Simulation summary

Formula & Space group & Theory & Heat of formation [eV/atom] \\
\hline
trigonal CoNi$_{2}$In$_{2}$ & No. 156 & optPBE-vdW & 0.09 \\